monoclinic ordered Pb₂Bi₂Se₂.₅Te₂.₅ in No. 6, biaxially strained by +2.4% in the (001) plane, cell otherwise fixed by r²SCAN => theoretical minimum direct band gap 0.867 eV
monoclinic Ca₂Ge₃O₈ in No. 12 by DD-RSH-CAM => theoretical minimum direct band gap 7.154 eV
2H-YCuO2 in P63/mmc, -1.5% biaxial strain in the (0001) plane by r2SCANh => theoretical minimum direct band gap 3.857 eV, median optical transition energy E_med 8.074 eV
tetragonal Al₇PSb₆ in No. 119, uniaxial strain ∥ [100]: +1.5% by HSE => theoretical minimum direct band gap 1.348 eV, E_strained − E_unstrained 1.721 meV/atom, uniaxial stress (tension positive) 1.327 GPa